DFT results

[PBE] RhCo (R-3m), (10-10) surface, 5.3 Å film: average nearest-neighbour interatomic distance = 2.497 Å, vertical distance between the film's topmost and bottommost nuclei = 4.491 Å, separation of the closest pair of atoms = 2.432 Å
[MACE-MPA-0 (machine-learned potential)] (100) LaSi2NbO8 surface (I-4m2), 3.4-Å-thick slab: surface energy γ = 0.70 J/m2
[PBEsol] (100) Si3C2Ge surface (I-4m2), 6.5-Å-thick slab: surface energy γ = 1.36 J/m2
[PBEsol] (001) CrB-type ScSi surface (Cmcm), 9.1-Å-thick slab: surface energy γ = 1.60 J/m2
[PET-OMAD-S (machine-learned potential)] TaSi3C3Sn (Pmm2), neutral Sn interstitial, 32-atom cell, from the pure elements: defect formation energy = -0.15 eV
[optB88-vdW] IrPt3 (P4/mmm) (remark: doubtful): average v_F = 3.208 10⁵ m/s
[PBE] TaAs (I41md) (remark: doubtful: it includes the strain energy of another functional's geometry): E_form = -0.51 eV per atom
[PBE] Fe (I4/mmm), neutral C_i center, supercell of 32 atoms: average DOS within approximately ±0.4 eV of the Fermi level = 1.242 states/eV per atom, electron spin polarization in an energy window around E_F = 3.76 %, total magnetic moment per cell = 3.205 μB, largest on-site spin moment = 1.819 μB
[optB88-vdW] Ga2AlSbAs2 (I-4m2), (100) surface, 6.2 Å film (remark: doubtful: the gap is so narrow that the bands may be crossed or inverted): theoretical E_gap = 0.08 eV
[PBEsol] (10-10) Fe2P-type Pt2Ge surface (P-62m), 5.9-Å-thick slab: WF = 5.13 eV
[PET-MAD-S 1.6 (machine-learned potential)] MgAg2Al (Fm-3m): mean atomic volume = 16.9 Å3/atom
[PBE+D3(BJ)] As2Se3 (C2/m): avg. interlayer spacing = 6.565 Å